Relaxed structures from a DFT study of CoCp2 adsorbed on TiN(111), with a full layer of O in the places of the next N, and H on one O in three

They can include metastable forms and reference structures, such as a clean host or a free molecule. Learned potentials proposed many of the starting structures, and made any amorphous part.

A slab (C10CoH14N36O24Ti48, net moment 0.8 μB), relaxed in r2SCAN+rVV10 with the first 48 atoms held:
133
Lattice="10.3475 0 0 -5.1737 8.9612 0 0 0 31" pbc="T T F"
O 1.725 0 5
O 6.898 0 5
O -0.862 1.494 5
O 4.311 1.494 5
O 1.725 2.987 5
O 6.898 2.987 5
O -0.862 4.481 5
O 4.311 4.481 5
O -3.449 5.974 5
O 1.725 5.974 5
O -0.862 7.468 5
O 4.311 7.468 5
Ti 3.449 0 5.95
Ti 8.623 0 5.95
Ti 0.862 1.494 5.95
Ti 6.036 1.494 5.95
Ti -1.725 2.987 5.95
Ti 3.449 2.987 5.95
Ti 0.862 4.481 5.95
Ti 6.036 4.481 5.95
Ti -1.725 5.974 5.95
Ti 3.449 5.974 5.95
Ti -4.311 7.468 5.95
Ti 0.862 7.468 5.95
N 0 0 7.17
N 5.174 0 7.17
N 2.587 1.494 7.17
N 7.761 1.494 7.17
N 0 2.987 7.17
N 5.174 2.987 7.17
N -2.587 4.481 7.17
N 2.587 4.481 7.17
N 0 5.974 7.17
N 5.174 5.974 7.17
N -2.587 7.468 7.17
N 2.587 7.468 7.17
Ti 1.725 0 8.389
Ti 6.898 0 8.389
Ti -0.862 1.494 8.389
Ti 4.311 1.494 8.389
Ti 1.725 2.987 8.389
Ti 6.898 2.987 8.389
Ti -0.862 4.481 8.389
Ti 4.311 4.481 8.389
Ti -3.449 5.974 8.389
Ti 1.725 5.974 8.389
Ti -0.862 7.468 8.389
Ti 4.311 7.468 8.389
N 0.861 1.498 9.617
N 6.034 1.497 9.616
N -1.72 2.988 9.616
N 3.453 2.987 9.616
N 0.86 4.478 9.614
N 6.034 4.477 9.615
N -1.726 5.979 9.617
N 3.448 5.978 9.615
N -4.306 7.468 9.616
N 0.866 7.468 9.615
N -1.727 8.957 9.615
N 3.448 8.958 9.613
Ti 2.586 1.493 10.841
Ti 7.76 1.494 10.838
Ti -2.586 4.48 10.841
Ti 2.588 4.479 10.838
Ti -0.001 5.975 10.84
Ti 5.174 5.974 10.839
Ti -5.173 8.96 10.839
Ti 0 8.959 10.84
Ti 0.001 2.99 10.858
Ti 5.175 2.989 10.857
Ti -2.586 7.47 10.861
Ti 2.589 7.47 10.857
N -0.857 1.503 12.068
N 4.315 1.502 12.069
N 1.713 2.986 12.069
N 6.886 2.989 12.069
N -0.857 4.469 12.07
N 4.319 4.469 12.07
N -3.444 5.983 12.071
N 1.728 5.983 12.065
N -0.874 7.468 12.073
N 4.301 7.468 12.067
N -3.442 8.95 12.072
N 1.73 8.95 12.066
Ti 8.659 0.065 13.245
Ti 6.077 1.427 13.242
Ti 0.903 4.548 13.248
Ti 3.486 5.91 13.24
Ti 3.492 0.071 13.257
Ti 0.903 1.423 13.252
Ti 3.366 2.989 13.253
Ti 8.54 2.986 13.253
Ti 6.077 4.553 13.258
Ti -1.681 5.904 13.251
Ti 0.786 7.468 13.252
Ti 5.953 7.468 13.251
O 5.177 0 14.283
O 2.586 1.491 14.277
O 7.76 1.489 14.271
O 2.585 4.481 14.272
O 7.759 4.478 14.277
O 0.003 5.969 14.283
O 5.169 5.971 14.282
O 5.168 8.96 14.282
O -0.002 2.985 14.387
O 5.172 2.984 14.387
O -2.588 7.465 14.386
O 2.588 7.465 14.384
H -0.003 2.986 15.35
H 5.172 2.972 15.35
H -2.592 7.459 15.348
H 2.6 7.463 15.353
H 6.456 0.249 16.25
H 9.156 0.247 16.301
H 1.272 5.732 16.253
H 3.972 5.717 16.304
C 7.084 0.232 17.131
C 1.899 5.747 17.134
C 8.496 0.233 17.157
C 3.311 5.738 17.16
Co 2.592 7.469 18.102
C 6.622 0.164 18.49
C 8.904 0.155 18.531
C 1.437 5.821 18.492
C 3.72 5.816 18.534
H 5.587 0.126 18.796
H 0.403 5.866 18.798
H 9.926 0.111 18.877
H 4.742 5.855 18.88
C 7.746 0.192 19.356
C 2.562 5.787 19.359
H 7.727 0.142 20.433
H 2.542 5.84 20.436
